First-principles data

- YCuOSe in P4/nmm, #129: r2SCAN+rVV10 calculated density 6.37 g/cm3, decomposition energy ΔEd (compound minus competing phases) 8 meV atom⁻¹, cohesion energy 5.72 eV per atom
- Ca2AcPtGe2 in Pnma: r2SCAN meta-GGA V/N 26.9 Å³ per atom
- CdThV2O8 in I-4m2: r2SCAN+rVV10 total magnetic moment per atom 0.00 Bohr magnetons per atom
- trinickel boride (Ni3B) in I-4, #82: r2SCAN meta-GGA total magnetic moment per atom 0.00 Bohr magnetons per atom
- (010)-oriented NbMo2Re surface in Immm, #71: r2SCAN+rVV10 specific surface energy 3.34 J/m2
- HF with HCO₂H additive (235 °C, 3000 Pa): our DFT code (PBE-D3) (remark: the pressure is the additive's, beside 1,000 Pa of HF) helper-assisted transition-state energy on nitride -0.55 eV, fraction of the nitride etch rate due to the additive 0.93, additive-assisted transition-state energy on oxide 0.03 eV, log10 of the nitride selectivity 4.24
- LaAuAs2 in Pnma, #62: r2SCAN+rVV10 V/N 22.4 Å³ per atom
- Cu2ScInO4 in P2/m, #10: HSE06 hybrid DFT calculated min. direct gap 2.86 eV
- CaNdNi2 in R3m, #160: r2SCAN meta-GGA mean surface energy of the equilibrium morphology 0.74 J/m2, surface area fraction of the dominant form on the equilibrium crystal shape 47 %, equilibrium morphology flatness 2.34, elongation ratio of the Wulff shape 1, particle sphericity from the Wulff construction 0.83, E_f of a 5 nm nanoparticle -0.025 eV per atom
- GaAs (dopant: Mg, doping density: 10^18/cm³, growth: 600 °C at anion share 0.7): VASP (PBEsol with hybrid band edges) log10 of the hole concentration in cm⁻³ 17.96, acceptor transition level relative to the VBM 0.0203 eV, common logarithm of the compensating charge per cubic centimetre 14.71, dopant supersaturation -0.00842 eV
- (211)-oriented B2 IrAl surface: DFT (PBE) workfunction 4.60 eV
- BiCuMnO6 in P312, #149: r2SCAN meta-GGA V/N 10.7 Å³ per atom